Calculated properties

* Ba₂CaO₂F₂ (#139): HSE theoretical least direct gap 4.28 eV, theoretical band gap with spin-orbit coupling 4.27 eV
* FrK2Yb(PO4)2 (P-3m1): r²SCAN sizes of spin moments (with spin-orbit coupling, Yb) 0.85 μB, net spin moment (with spin-orbit coupling) 0.92 μB per formula unit
* SrRuRhGe₂ (#119): r²SCAN plasma frequency 3.72 eV, rms Fermi velocity 4.96 ×10⁵ m/s, resistivity times mean free path 18.1 ×10⁻¹⁶ Ω m², lowest plasma frequency 3.19 eV, highest plasma frequency 4.60 eV, resistivity times mean free path along best axis 12.6 ×10⁻¹⁶ Ω m²
* Na₂RhF₆ (#136): r²SCAN mean Bader charge (Na) 0.91 e, mean Bader charge (Rh) 2.04 e, mean Bader charge (F) -0.64 e
* Y12ScIn3 (P4/mmm): r²SCAN energy of formation -0.23 eV per atom
* Ti₂MnCo₉ (#160): r²SCAN volume 11.7 Å³ per atom
* BaZnSn₂F₈ (#2): r2SCAN+rVV10 electron mass (at 14° from [1−1−1]) 0.80 m_e, electron mass (at 10° from [110]) 0.90 m_e, electron mass (at 10° from [1−11]) 1.4 m_e
* Ba₂Au₂Bi₃ (#12): r2SCAN+rVV10 electrons per atom (filled shells, Ba 5p) 6.0, band centre from the Fermi level (filled shells, Ba 5p) -13.81 eV, electrons per atom (filled shells, Au 5d) 9.8, band centre from the Fermi level (filled shells, Au 5d) -4.31 eV, electrons per atom (filled shells, Bi 6s) 1.9, band centre from the Fermi level (filled shells, Bi 6s) -10.86 eV